Computed values

low-density a-InGaZnO$_4$ (ρ = 5.53 g/cm³), O atom (bonded to 2 In and 2 Zn at 1.92 to 2.30 Å), defect-free, quenched sample 8 by r²SCAN (remark: such values missed their lab check; a learned potential made the glass) → ¹⁷O C_Q 2.43 MHz, asymmetry parameter of the nuclear quadrupole interaction 0.85